First-principles data

Within MS-B86bl, Ta2V3Co [R-3m] is found to have a DOS within ~0.4 eV of EF of 1.067 states/eV per atom.
Within HISS, Fe_{Al}^0 in ScFe4Ga4Al4 [I4/mmm] (calculated in a cell of 26 atoms) is found to have a DOS within ~0.4 eV of EF of 0.257 states/eV per atom, a spin polarization near EF of -19.52 %, a net spin magnetisation per cell of 22.31 μ_B and a highest spin magnetic moment among all atomic sites of 3.045 μ_B.
Within TASK, BaSr2AlO [Pmmm] is found to have a DOS within ~0.4 eV of EF of 0.632 states/eV per atom.
A neutral N interstitial in Ir3Ni4 [I4/mmm] (35-atom cell) was studied in rev-vdW-DF2, where its DOS within ~0.4 eV of EF equals 1.397 states/eV per atom.
Cu_{i}^0 in BaRuPtO6 [P312] (calculated in a cell of 27 atoms) was studied in BEEF-vdW, where its DOS within ~0.4 eV of EF equals 0.416 states/eV per atom, its spin polarization near EF equals 20.64 %, its net spin magnetisation per cell equals 6.992 μ_B and its highest spin magnetic moment among all atomic sites equals 1.567 μ_B.
V_{Mo}^0 in MoPtPdNi [P4mm] (calculated in a cell of 32 atoms) was studied in r2SCAN meta-GGA, where its DOS within ~0.4 eV of EF equals 0.884 states/eV per atom.
a (1 1 0)-oriented Y3AlN surface [Cmcm] (d_slab = 6.8 Å) was studied in HSE06 hybrid DFT, where its DOS within ~0.4 eV of EF equals 0.484 states/eV per atom.
Within rVV10, PtSeTe [P3m1] is found to have a DOS within ~0.4 eV of EF of 0.389 states/eV per atom.
Pd substituting for Co in CoNiCu2 [P3m1] (25% Pd) was studied in HSE06 hybrid DFT, where its DOS within ~0.4 eV of EF equals 0.322 states/eV per atom, its spin polarization near EF equals -20.53 %, its net spin magnetisation per cell equals 10.21 μ_B and its highest spin magnetic moment among all atomic sites equals 2.268 μ_B.
Within r²SCAN-L, WGe2 [Pnma] is found to have a DOS within ~0.4 eV of EF of 0.135 states/eV per atom.
Within DFT (PBEsol), a neutral Tc-on-Tl antisite in Tl2TcCl6 [Fm-3m] (36-atom cell) (remark: doubtful: the average over energy may be far from the value at the Fermi level itself, and can even change the other way) is found to have a DOS within ~0.4 eV of EF of 0.883 states/eV per atom.
P_{Co}^0 in BaCo2P2O8 [R-3] (calculated in a cell of 52 atoms) was studied in DFT (PBEsol), where its DOS within ~0.4 eV of EF equals 0.240 states/eV per atom, its spin polarization near EF equals -99.95 %, its net spin magnetisation per cell equals 20 μ_B and its highest spin magnetic moment among all atomic sites equals 2.505 μ_B.
Within r2SCAN meta-GGA, Hf_{Ti} (6-fold site) in Ti4C3Bi [P63/mmc] (dopant: Hf, 3.12%) is found to have a DOS within ~0.4 eV of EF of 0.474 states/eV per atom.
Within HSE06 hybrid DFT, V_{Pt}^0 in RuPt [P4/nmm] (calculated in a cell of 36 atoms) is found to have a DOS within ~0.4 eV of EF of 0.727 states/eV per atom.
Within r²SCAN+SOC, Sr_{Ba} (next to 3 O) in Ba6IrO2 [C2/m] (1/18 substitution) is found to have a DOS within ~0.4 eV of EF of 0.654 states/eV per atom.
Within DFT-LDA, WSi3C4 [Fmm2] is found to have a DOS within ~0.4 eV of EF of 0.505 states/eV per atom.
Within r²SCAN+D3(BJ)-ATM, V_{Cu}^0 in HfPdCu [P4/nmm] (calculated in a cell of 24 atoms) is found to have a DOS within ~0.4 eV of EF of 0.350 states/eV per atom.
Within r2SCAN meta-GGA, CaPdBi [Pnma] is found to have a DOS within ~0.4 eV of EF of 0.442 states/eV per atom.
Ti5Se4 [I4/m] was studied in r²SCAN+D3(BJ), where its DOS within ~0.4 eV of EF equals 0.715 states/eV per atom.
Ge substituting for Cr in Cr3Si [Pm-3n] (1 in 24) was studied in DFT (PBEsol), where its DOS within ~0.4 eV of EF equals 0.720 states/eV per atom.
Within DFT-LDA, a neutral Sc-on-Zn antisite in ScRhNiZn [F-43m] (32-atom cell) is found to have a DOS within ~0.4 eV of EF of 0.505 states/eV per atom.
Ag_{Nb} in L12 NbRu3 (1/8 substitution) was studied in r²SCAN-L, where its DOS within ~0.4 eV of EF equals 1.148 states/eV per atom.
B_{N} in delta′-NbN [P63/mmc] (1/18 substitution) was studied in DFT (PBEsol), where its DOS within ~0.4 eV of EF equals 0.265 states/eV per atom.
Ni_{Cu}^0 (next to 4 Al and 8 Cu) in NiCu5Al2 [P4/mmm] (calculated in a cell of 32 atoms) was studied in HSE03, where its DOS within ~0.4 eV of EF equals 0.300 states/eV per atom.